With PBEsol, we obtain for ordered Mg0.5Cd0.25Zn0.25Te (Pm) a bulk modulus of 41 GPa.
Calculations on Cr3VSi4 (R3) with MACE-MPA-0 (machine-learned potential) yield a lowest optical phonon at the zone centre (negative if imaginary) of 138.7 cm⁻¹.
With PBE, we obtain for FePtPdNi (Pmmm) a lattice constant a of 3.667 Å, a lattice constant b of 3.845 Å, a lattice constant c of 3.871 Å, a density of 12.65 g/cm³, a mean distance to the nearest neighbour of 2.657 Å and a shortest distance from Pt to its first shell of neighbours of 2.657 Å.
With HSE06@PBE, we obtain for a sheet of InS (+1.5% biaxial strain in its plane) an ionization energy of 6.81 eV.
Calculations on ordered Al0.75Ga0.25Sb0.5As0.5 (Cmm2) (+1.2% biaxial strain in the (001) plane) with PET-OMAD-S (machine-learned potential) yield a volume of 26.1 Å³ per atom.
With PBE+D3(BJ), we obtain for ordered W0.5Mo0.5PBr (P-6m2) (on the lattice of WMoP2I2) a density of states within about 0.2 eV of the Fermi level of 1.065 states/eV per atom, a spin polarisation near the Fermi level of 5.39 % and a largest spin moment on one atom of 0.476 μB.
Calculations on Al3As2Sb (I-4m2) with PBE yield a hole mass (harmonic mean over directions) of 0.214 m_e.
With PBE+D3, we obtain for ordered Al0.75In0.25P (P-43m) (+1% biaxial strain in the (001) plane) (remark: without LO-TO splitting) a highest zone-center phonon of 421 cm⁻¹.